Simulation summary

We ran r2SCAN with HSE06's shift on amorphous 58GeO2-42SiO2 (mol%) (remark: a learned potential made the glass) and found that its calculated optical band gap Eg from the Tauc plot is 5.243 eV and its refractive index (633 nm) is 1.566.
When amorphous Zr88Ti12 oxide is calculated with r2SCAN with HSE06's shift (remark: a learned potential made the glass), the calculated optical band gap Eg from the Tauc plot is 4.465 eV and the refractive index (633 nm) is 2.218.
We ran r2SCAN with HSE06's shift on amorphous 83TiO2–17Ta2O5 (mol%) (remark: a learned potential made the glass) and found that its calculated optical band gap Eg from the Tauc plot is 4.154 eV and its refractive index (633 nm) is 2.312.
We ran r2SCAN with HSE06's shift on amorphous Ge36As13Te51 (remark: a learned potential made the glass; this method failed a lab check: Tauc gap, between like materials) and found that its calculated optical band gap Eg from the Tauc plot is 0.511 eV.
When amorphous As32Ge32Te36 is calculated with r2SCAN with HSE06's shift (remark: a learned potential made the glass; this method failed a lab check: Tauc gap, between like materials), the calculated optical band gap Eg from the Tauc plot is 0.451 eV.
When amorphous 78Al2O3–15Ta2O5–7La2O3 (mol%) is calculated with r2SCAN with HSE06's shift (remark: a learned potential made the glass), the calculated optical band gap Eg from the Tauc plot is 5.349 eV and the refractive index (633 nm) is 1.800.
When amorphous Ge43Se20Te20S17 is calculated with r2SCAN with HSE06's shift (remark: a learned potential made the glass; this method failed a lab check: Tauc gap, between like materials), the calculated optical band gap Eg from the Tauc plot is 0.783 eV.
When amorphous 65.3Al2O3–26.4SiO2–8.3TiO2 (mol%) is calculated with r2SCAN with HSE06's shift (remark: a learned potential made the glass), the calculated optical band gap Eg from the Tauc plot is 4.255 eV and the refractive index (633 nm) is 1.693.